First-principles data

Within HSE06, NaLi2NbO4 (P3121) is found to have an E_f of -2.40 eV atom⁻¹. Within r2SCAN+U, Ac2CoMnO6 (P4/mmm) is found to have an E_f of -2.81 eV atom⁻¹.